First-principles data

G0W0@ωB97X-D3(BJ)//ωB97X-D3(BJ) predicts that gaseous SiH3(OEt) (name: ethoxysilane) (remark: not checked against measurements) has a binding energy of occupied level 10 (counted from the highest, with levels of like energy grouped) of 20.8 eV, a binding energy of occupied level 11 (counted from the highest, with levels of like energy grouped) of 24.5 eV and a binding energy of occupied level 12 (counted from the highest, with levels of like energy grouped) of 31.3 eV.
G0W0@ωB97X-D3(BJ)//ωB97X-D3(BJ) predicts that gaseous BH2(OEt) (name: ethoxyborane) (remark: not checked against measurements) has a binding energy of occupied level 10 (counted from the highest, with levels of like energy grouped) of 21.2 eV, a binding energy of occupied level 11 (counted from the highest, with levels of like energy grouped) of 24.7 eV and a binding energy of occupied level 12 (counted from the highest, with levels of like energy grouped) of 32.0 eV.